First-principles data

formula & symmetry & system & method & remark & result \\
\hline
α-lithium metagallate & - & N replacing O, substitution level 1/14 & r²SCAN & - & substitution energy E_sub 5.3 eV \\
TaMoGe2Si2 & C2/m & (100) surface, 16.3 Å film & GGA-PBE & doubtful: it includes the strain energy of another functional's geometry & γ_surf 1.7 J/m² \\
LuSc2TaO7 & C2221 & - & GGA-PBE & doubtful & electron effective mass m* 1.17 mₑ \\
tetragonal scheelite bismuth vanadium tetraoxide(001) & I4_1/a & 5.9 Å slab & GGA-PBE & - & γ_surf 0.2 J/m² \\